Calculated properties

reaction of NH$_{2}$OH, via its O atom, with the SnO$_{2}$ cluster model Sn(OH)$_{3}$-OSn(OH)$_{3}$ that breaks the Sn–O bond in aqueous solution, explicit solvation by 3 further H2O, 1 mol dm⁻³ etchant, mechanism in which the metal first coordinates the new ligand by LC-ωPBE-D3(BJ)/SMD//B3LYP-D4 (remark: this method missed its lab check; includes the metal's uptake of water; the metal may hold too few waters; forms with a further bridge, which can be much lower, were left out) -> ΔG$_{TS1}$ referenced to the separate reactants (Sn–O bond making and H transfer, T = 25 °C) -77.3 kJ mol⁻¹, free energy at 25 °C of the intermediate with the bond unbroken and a new non-aqua ligand on the metal centre, relative to the isolated reactants -104.1 kJ mol⁻¹, G(TS2) − G(separated reactants) for the Sn–O bond-breaking step at 25 °C -65.6 kJ mol⁻¹, Gibbs energy ΔG of the post-reactive complex relative to the reactants at infinite separation (25 °C) -66.2 kJ mol⁻¹
Si-O scission by HF$_{2}$⁻(aq) in Si(OH)$_{3}$-OAl(OH)$_{2}$(H$_{2}$O) (Al silicate cluster), associative pathway, 3 additional explicit waters, etchant concentration 1 mol/L by PBE0-D3(BJ)/SMD//B3LYP-D4 (remark: this method missed its lab check; includes the metal's uptake of water; the metal may hold too few waters; forms with a further bridge, which can be much lower, were left out) -> ΔG$_{TS1}$ relative to the sum of the isolated reactants (Si–F bond making, T = 25 °C) 25.1 kJ mol⁻¹, G$_{rel}$ of the 1st intermediate (adduct, T = 25 °C, referenced to separated reactants) 23.2 kJ mol⁻¹
Si–N bond-breaking reaction between HF$_{2}$⁻ and a cluster mimicking silicon nitride (SiF$_{3}$-NHSiH$_{3}$) under aqueous conditions, +1 explicit H2O, [etchant] = 1 M, associative route by ωB97M-V/SMD//B3LYP-D4 (remark: this method missed its lab check; the vibrations don't confirm a saddle; with so few waters the separated reactants lie too high, so the etchant seems too reactive) -> ΔG$_{TS1}$ relative to the sum of the isolated reactants (Si–F bond making, T = 25 °C) 24.0 kJ mol⁻¹
the aqueous cleavage of the Si-O bond of Si(OSiH3)(OH)2-OSiH3 (a cluster model of SiO2) by water, 6 further explicit waters, in pure water, associative path by PBE0-D3(BJ)/SMD//B3LYP-D4 (remark: this method missed its lab check; in ωB97M-V/SMD it lies below a neighboring minimum, so is no barrier from that side) -> ΔG$_{TS1}$ referenced to the separate reactants (Si–O bond making and H transfer, T = 25 °C) 67.1 kJ mol⁻¹, G$_{rel}$ of the 3rd TS (Si-O bond-breaking step, T = 25 °C, zero at isolated reactants) 69.9 kJ mol⁻¹
the aqueous cleavage of the Si-N bond of Si(NH2)F2-NH2 (a cluster model of silicon nitride) by HF with H3O⁺, 3 further explicit waters, etchant at 1 mol/L, its parts already together, associative path by DLPNO-CCSD(T)/CBS//B3LYP-D4 plus ωB97M-V/SMD solvation (remark: this method missed its lab check) -> ΔG$_{TS1}$ referenced to the separate reactants (Si–F bond making and H transfer, T = 25 °C) 10.4 kJ mol⁻¹
aqueous cleavage of the Ge-O bond of Ge(GeH3)3-OGeH3 (a cluster model of germanium's native oxide) by HF with H3O⁺, 3 additional explicit water molecules, 1 M preassociated etchant, associative pathway by r²SCAN-D4/SMD//B3LYP-D4 (remark: this method missed its lab check) -> ΔG$_{TS1}$ referenced to the separate reactants (Ge–F bond making and H transfer, T = 25 °C) 20.7 kJ mol⁻¹, free energy of the adduct intermediate relative to the isolated reactants at 25 °C 12.7 kJ mol⁻¹, Gibbs energy ΔG of the post-reactive complex relative to the reactants at infinite separation (25 °C) 3.5 kJ mol⁻¹
aqueous oxidation of the Si-Si bond of SiH(SiH$_{3}$)F-SiH$_{3}$ (a silicon cluster model) by H$_{2}$O$_{2}$ with F⁻, 1 mol dm⁻³ preassociated etchant, 3 further water molecules treated explicitly, oxidation in more than one elementary step by ωB97M-V/SMD//B3LYP-D4 (remark: this method missed its lab check; no saddle was found, so a constrained structure stands in for it) -> ΔG$_{TS1}$ referenced to the separate reactants (Si–O bond making and H transfer, T = 25 °C) 37.5 kJ mol⁻¹
cleavage of the Ge–O bond of the germanium silicate cluster model GeF$_{3}$-OSi(OH)$_{3}$ by HF$_{2}$⁻ in water, associative pathway, 3 additional explicit waters, etchant concentration 1 mol/L by ωB97M-V/SMD//B3LYP-D4 (remark: this method missed its lab check; no saddle was found, so a constrained structure stands in for it) -> ΔG$_{TS1}$ referenced to the separate reactants (Ge–F bond making and H transfer, T = 25 °C) 7.3 kJ mol⁻¹